formula, functional, remark, result
decomposition of the HF adsorbate to F and H adatoms on iridium (211), harmonic transition-state theory on r2SCAN+rVV10//rev-vdW-DF2, the same calculation in rev-vdW-DF2 missed its lab check on barriers, "log10 of the forward rate constant in s⁻¹ at 200 °C 9.9; log10 of the forward rate constant in s⁻¹ at 300 °C 10.3; log10 of the forward rate constant in s⁻¹ at 400 °C 10.5; common logarithm of the rate constant of the back reaction in s⁻¹ per site, at 300 °C and unit coverages 1.9; log10 of the reactive sticking coefficient at 300 °C -0.6"
the reaction NHNH* → NHN* + H* on Rh(211), harmonic transition-state theory on RPBE//rev-vdW-DF2, -, "log10 of the forward rate constant in s⁻¹ at 200 °C 4.6; log10 of the forward rate constant in s⁻¹ at 300 °C 6.2; log10 of the forward rate constant in s⁻¹ at 400 °C 7.3; common logarithm of the rate constant of the back reaction in s⁻¹ per site, at 300 °C and unit coverages 1.9; log10 of the reactive sticking coefficient at 300 °C 0.0"
cyclo[C(CH)CH(O)CHCCCH]_ad → CHCCHCCCHCHO_ad on the (10-11) surface of Ru, harmonic transition-state theory on rev-vdW-DF2, this method missed its lab check on barriers, log10 of the forward rate constant in s⁻¹ at 200 °C 3.8; log10 of the forward rate constant in s⁻¹ at 300 °C 5.5; log10 of the forward rate constant in s⁻¹ at 400 °C 6.8; lg(k_rev/s⁻¹) at 300 °C -1.6
dissociation of adsorbed cyclo[CH(CH2CH3)CH2CH2CH2CH2] into cyclo[C(CH2CH3)CH2CH2CH2CH2]* and H* on Al/Ni-terminated NiAl(110), harmonic transition-state theory on r2SCAN+rVV10//rev-vdW-DF2, "the same calculation in rev-vdW-DF2 missed its lab check on barriers; the barrier may be too low, as DFT didn't follow the whole path", "log10 of the forward rate constant in s⁻¹ at 200 °C -0.7; log10 of the forward rate constant in s⁻¹ at 300 °C 1.5; log10 of the forward rate constant in s⁻¹ at 400 °C 3.1; common logarithm of the rate constant of the back reaction in s⁻¹ per site, at 300 °C and unit coverages 8.6; log10 of the reactive sticking coefficient at 300 °C -10.2"
surface reaction CCO_ads → CO_ads + C_ads over Mo(111), harmonic transition-state theory on RPBE//rev-vdW-DF2, -, "log10 of the forward rate constant in s⁻¹ at 200 °C 6.6; log10 of the forward rate constant in s⁻¹ at 300 °C 7.7; log10 of the forward rate constant in s⁻¹ at 400 °C 8.6; common logarithm of the rate constant of the back reaction in s⁻¹ per site, at 300 °C and unit coverages 11.3"
the reaction CH2CNH* → CH2CN* + H* on Ni/Si-terminated NiSi(111), harmonic transition-state theory on optB88-vdW//rev-vdW-DF2, the same calculation in rev-vdW-DF2 missed its lab check on barriers; the surface itself rearranges, "log10 of the forward rate constant in s⁻¹ at 200 °C -0.5; log10 of the forward rate constant in s⁻¹ at 300 °C 2.0; log10 of the forward rate constant in s⁻¹ at 400 °C 3.6; common logarithm of the rate constant of the back reaction in s⁻¹ per site, at 300 °C and unit coverages -1.4; log10 of the reactive sticking coefficient at 300 °C 0.0"
SiH3I* decomposition to SiH3* + I* on the Si termination of C49-TiSi2(021) in the a < c < b cell setting, harmonic transition-state theory on rev-vdW-DF2, this method missed its lab check on barriers; it probably has a faster way to split; the saddle is mainly another motion than the bond's breaking; further bonds break past the saddle, "log10 of the forward rate constant in s⁻¹ at 200 °C 12.4; log10 of the forward rate constant in s⁻¹ at 300 °C 12.3; log10 of the forward rate constant in s⁻¹ at 400 °C 12.3; common logarithm of the rate constant of the back reaction in s⁻¹ per site, at 300 °C and unit coverages -1.2; log10 of the reactive sticking coefficient at 300 °C -0.9"
the reaction Al(CH3CH(CH2)CH3)F2* → AlF2* + CH3CH(CH2)CH3* on Al/Rh-terminated RhAl(110), harmonic transition-state theory on optB88-vdW//rev-vdW-DF2, the same calculation in rev-vdW-DF2 missed its lab check on barriers, "log10 of the forward rate constant in s⁻¹ at 200 °C 7.4; log10 of the forward rate constant in s⁻¹ at 300 °C 8.3; log10 of the forward rate constant in s⁻¹ at 400 °C 9.0; common logarithm of the rate constant of the back reaction in s⁻¹ per site, at 300 °C and unit coverages 9.2; log10 of the reactive sticking coefficient at 300 °C 0.0"